{"formula": "Zn2SO", "sg": "P-4m2", "xc": "RPA@r²SCAN", "remark": "doubtful: the cell and its end members may not have kept one structure", "energy of mixing from ZnS and ZnO in the F-43m structure [meV/atom]": 112.6}